Simulation summary

ωB97M-V//ωB97X-D3(BJ) gives the gas-phase dissociation In(allyl)2⁺ → In(allyl) + allyl⁺ (remark: not checked against measurements; a structure keeps a stray imaginary mode) a dissociation energy (T = 0 K) of 2.34 eV. ωB97M-V//ωB97X-D3(BJ) gives the gas-phase dissociation RuCpMe(CO)⁺ → RuMe(CO)⁺ + Cp (remark: not checked against measurements) a dissociation energy (T = 0 K) of 3.98 eV. ωB97M-V//ωB97X-D3(BJ) gives gas-phase fragmentation of the RuH2F⁻ anion to RuH2⁻ and atomic fluorine (remark: not checked against measurements) a dissociation energy (T = 0 K) of 5.21 eV. ωB97M-V//ωB97X-D3(BJ) predicts that the gas-phase dissociation SiF3Br⁺ → SiF3⁺ + Br (remark: not checked against measurements) has a dissociation energy (T = 0 K) of 1.79 eV. ωB97M-V//ωB97X-D3(BJ) predicts that the gas-phase dissociation Te(OH)(OMe)⁻ → Te(OH) + OCH3⁻ (remark: not checked against measurements) has a dissociation energy (T = 0 K) of 1.90 eV. ωB97M-V//ωB97X-D3(BJ) predicts that the gas-phase dissociation AlMe(hfac)⁻ → Al(hfac) + CH3⁻ (hfac: hexafluoroacetylacetonato) (remark: not checked against measurements; a ground state's spin is unsure) has a dissociation energy (T = 0 K) of 4.37 eV. ωB97M-V//ωB97X-D3(BJ) gives the gas-phase dissociation MoBr3⁻ → MoBr2⁻ + Br (remark: not checked against measurements) a dissociation energy (T = 0 K) of 3.38 eV. ωB97M-V//ωB97X-D3(BJ) gives the gas-phase dissociation 1-C4F8⁺ → CF3CF2CFCF + F⁺ (parent molecule: octafluoro-1-butene) (remark: not checked against measurements) a dissociation energy (T = 0 K) of 12.70 eV.